compound, space group, theory, result
NiRhIr2, C2/m, r2SCAN, 400–700 nm absorption cross section per volume of a sphere in water in the small-particle limit 7.9 μm²/μm³; 700–1350 nm absorption cross section per volume of a sphere in water in the small-particle limit 1.7 μm²/μm³
Sc3CF3, R-3, r²SCAN+rVV10, interband ε2 at 0.5 eV 13; interband ε2 at 0.75 eV 0.76; interband ε2 at 1 eV 3.1; interband ε2 at 1.25 eV 7.2; interband ε2 at 1.5 eV 7.2; interband ε2 at 2 eV 2.2